DFT results

At the r2SCAN+rVV10 level, the etch step (*Ge)(*Si)(*SiCl)SiCl + HCl(g) → (*Ge)(*SiCl)SiCl2 + *SiH (HCl breaking the Si-Si back bond; Ge in place of one of the site's Si neighbours) on Cl/Si(100)-(2×1) with Cl-Si-Si-Cl dimers (1.18 nm² cell) shows a zero-point correction to the activation barrier (from the adsorbed state) of -0.04 eV, a zero-point correction to the transition-state energy (relative to the separated reactants) of -0.03 eV, a zero-point correction to the adsorption energy before reaction of 0.01 eV and a zero-point correction to the reaction energy (from the separated reactants to the product) of 0.06 eV.
At the r2SCAN+rVV10 level, the etch step (*O)2Si(OH)2 + H2O(g) → (*O)Si(OH)3 + *OH (H2O breaking the Si-O back bond; once the site has reacted with 1 H2O) on noncrystalline SiO2 surface with 4.1 OH per 100 Å² (at the Si that starts bonded to O at 1.62, O at 1.63, O at 1.63 and O at 1.64 Å, whose 1.63 Å bond breaks, 1.45 nm² cell) (remark: one patch of a glass that a learned potential made; one site of one small amorphous model; the surface is metastable, as it has a lower form) shows a zero-point correction to the activation barrier (from the adsorbed state) of -0.08 eV, a zero-point correction to the transition-state energy (relative to the separated reactants) of 0.04 eV, a zero-point correction to the adsorption energy before reaction of 0.12 eV and a zero-point correction to the reaction energy (from the separated reactants to the product) of 0.11 eV.